Calculations on triclinic La2Y3Mg in P-1 with r2SCAN yield an elastic constant (C45) of 2.9 GPa, an elastic constant (C46) of 1.5 GPa and an elastic constant (C56) of -0.2 GPa.
Calculations on tetragonal CaCoIn6 in P4/mmm with r2SCAN yield an elastic constant (C11) of 76.0 GPa, an elastic constant (C12) of 37.4 GPa, an elastic constant (C13) of 43.7 GPa, an elastic constant (C33) of 77.6 GPa, an elastic constant (C44) of 24.9 GPa and an elastic constant (C66) of 33.4 GPa.